B2 LaIn
functional: AM05
E_f: -0.53 eV per atom